Computed values

PET-OMat-S+D3(BJ) (machine-learned potential) gives aluminium arsenide (AlAs) ((001) plane strained biaxially by +1.5%) an energy difference ΔE with respect to the unstrained lattice of 3.211 meV per atom and a mean biaxial stress (tension positive) of 1.522 GPa.
PBEsol gives Cs2HgO2 in I4/mmm, #139 ((001) plane strained biaxially by -2%) an energy difference ΔE with respect to the unstrained lattice of 2.323 meV per atom and a mean biaxial stress (tension positive) of -0.661 GPa.
PET-MAD-S 1.6 (machine-learned potential) predicts that Ta4Nb4As3P5 in Pm, #6 (ε = +1.6% along [100], all other strain components zero) has an energy difference ΔE with respect to the unstrained lattice of 3.826 meV per atom and an applied uniaxial stress (σ > 0 for tension) of 4.619 GPa.
PBE gives CuAu-ordered GaSb0.5As0.5 in P-4m2, #115 (strained +3.38% in shear between [110] and [001]) an energy difference ΔE with respect to the unstrained lattice of 3.812 meV per atom and a shear stress component of 1.365 GPa.
PBE+D3(BJ) gives Nb2W2S7Se in Pm (-3.6% uniaxial strain along [100], other dimensions held) an energy difference ΔE with respect to the unstrained lattice of 15.46 meV per atom and an applied uniaxial stress (σ > 0 for tension) of -7.839 GPa.
PBE gives ordered Ge1.5Si1.5N4 in P-6, #174 ((11-20) plane strained biaxially by +1.6%) an energy difference ΔE with respect to the unstrained lattice of 6.661 meV per atom and a mean biaxial stress (tension positive) of 5.974 GPa.
SevenNet-0 (machine-learned potential) predicts that In4GaP3Sb2 in R3m, #160 ((11-20) plane strained biaxially by -4.5%) has an energy difference ΔE with respect to the unstrained lattice of 24.07 meV per atom and a mean biaxial stress (tension positive) of -2.756 GPa.
PET-OMat-S (machine-learned potential) predicts that ordered Sn0.5Ge0.5 in Cm, #8 ((001) plane strained biaxially by +1%, remaining dimensions unchanged) has an energy difference ΔE with respect to the unstrained lattice of 1.624 meV per atom and a mean biaxial stress (tension positive) of 1.054 GPa.
PBE predicts that CuInSSe in R3m, #160 (ε = +1% along [11-20], all other strain components zero) has an energy difference ΔE with respect to the unstrained lattice of 0.472 meV per atom and an applied uniaxial stress (σ > 0 for tension) of 0.905 GPa.
EAM (force field) predicts that CoPtNi in Imm2, #44 (-0.75% strain applied along the [100] axis) has an energy difference ΔE with respect to the unstrained lattice of 0.316 meV per atom and an applied uniaxial stress (σ > 0 for tension) of -1.173 GPa.
LAK predicts that HfPtSi in F-43m, #216 (ε = +3% along [001], all other strain components zero) has an energy difference ΔE with respect to the unstrained lattice of 11.95 meV per atom and an applied uniaxial stress (σ > 0 for tension) of 6.615 GPa.
GFN1-xTB (tight binding) predicts that bismuth triselenide (Bi2Se3) in Pnma, #62 ((010) plane strained biaxially by -1.5%) has an energy difference ΔE with respect to the unstrained lattice of 3.421 meV per atom and a mean biaxial stress (tension positive) of -1.493 GPa.
PET-OMAD-S (machine-learned potential) predicts that lanthanum oxyselenide (La2O2Se) in P-3m1, #164 ((10-10) plane strained biaxially by +1%) has an energy difference ΔE with respect to the unstrained lattice of 1.510 meV per atom and a mean biaxial stress (tension positive) of 1.228 GPa.
PBE predicts that Ta2NbVO10 in Pm, #6 (ε = +1.5% along [001], all other strain components zero) has an energy difference ΔE with respect to the unstrained lattice of 2.514 meV per atom and an applied uniaxial stress (σ > 0 for tension) of 4.272 GPa.
PBE+D3(BJ) predicts that rhombohedral tetraaluminium tricarbide (+3% strain applied along the [0001] axis) has an energy difference ΔE with respect to the unstrained lattice of 11.37 meV per atom and an applied uniaxial stress (σ > 0 for tension) of 10.07 GPa.
PET-OMat-S (machine-learned potential) predicts that Co4B3 in C2/c, #15 (+1% strain applied along the [100] axis) has an energy difference ΔE with respect to the unstrained lattice of 0.845 meV per atom and an applied uniaxial stress (σ > 0 for tension) of 3.265 GPa.